Calculated properties

When a cobalt substitutional on manganese (Co$_{Mn}$) in hexagonal MnNi$_{3}$ intermetallic (P6$_{3}$/mmc) (on 1 of 6 sublattice sites) is calculated with DFT-HSE06 (remark: doubtful: the cells may be in different spin or electronic states, so their differences needn't come from the stated change), the ΔE$_{sub}$ is 0.1 eV.
When a phosphorus substitutional on tellurium (P$_{Te}$) (next to 2 Hg and 2 Mg) in monoclinic Mg$_{2}$Cd$_{2}$HgTe$_{5}$ (magnesium cadmium mercury telluride) (Cm) (on 1 of 15 sublattice sites) is calculated with DFT-r2SCAN, the ΔE$_{sub}$ is 1.7 eV.